Calculated properties

| Formula | System | Functional | Remark | Result |
|---|---|---|---|---|
| gaseous AuI2⁺ | triplet, cation of: gold diiodide | ωB97X-D3(BJ) | a ground state's spin is unsure | zero-point energy 0.028 eV |
| gaseous IrHCl | name: chlorohydridoiridium | ωB97X-D3(BJ) | - | zero-point energy 0.207 eV |
| gaseous InMe(nPr)⁻ | singlet, anion of: methyl(propyl)indium | ωB97X-D3(BJ) | - | zero-point energy 3.414 eV |
| gaseous NEt3 | name: triethylamine | ωB97X-D3(BJ) | - | zero-point energy 5.648 eV |
| gaseous GaCl3(C2H4)⁺ | doublet, in loosely held pieces, cation of: trichloro(ethylene)gallium | ωB97X-D3(BJ) | DFT may falsely share the charge between the ion's pieces | zero-point energy 1.545 eV |
| gaseous LiCl⁺ | doublet, cation of: lithium chloride | ωB97X-D3(BJ) | - | zero-point energy 0.021 eV; harmonic wavenumber 331 cm-1 |
| gaseous SiMeI2 | name: diiodo(methyl)silicon | ωB97X-D3(BJ) | - | zero-point energy 1.066 eV; lowest harmonic wavenumber 80 cm-1; highest harmonic wavenumber 3162 cm-1 |
| gaseous SnH(SiH3)⁻ | doublet, anion of: hydrido(silyl)tin | ωB97X-D3(BJ) | - | zero-point energy 0.775 eV; lowest harmonic wavenumber 153 cm-1; highest harmonic wavenumber 2100 cm-1 |
| gaseous B(OMe)3⁺ | doublet, cation of: trimethoxyborane | ωB97X-D3(BJ) | - | zero-point energy 3.531 eV |
| gaseous Sb(OH) | name: hydroxoantimony | ωB97X-D3(BJ) | - | zero-point energy 0.330 eV |
| gaseous SiOI2 | name: diiodooxosilicon | ωB97X-D3(BJ) | - | zero-point energy 0.162 eV |
| gaseous FeCp(CO)2⁻ | singlet, anion of: dicarbonyl(cyclopentadienyl)iron | ωB97X-D3(BJ) | - | zero-point energy 2.755 eV |
| gaseous SiF3(NMe2)⁺ | doublet, cation of: (dimethylamino)trifluorosilane | ωB97X-D3(BJ) | - | zero-point energy 2.477 eV |
| gaseous ZrCp2Me2 | name: bis(cyclopentadienyl)dimethylzirconium | ωB97X-D3(BJ) | - | zero-point energy 6.570 eV |
| gaseous Cr(CO)4⁻ | doublet, anion of: tetracarbonylchromium | ωB97X-D3(BJ) | - | zero-point energy 0.887 eV |
| gaseous TiCl(OEt)⁺ | doublet, cation of: chloro(ethoxo)titanium | ωB97X-D3(BJ) | - | zero-point energy 1.963 eV |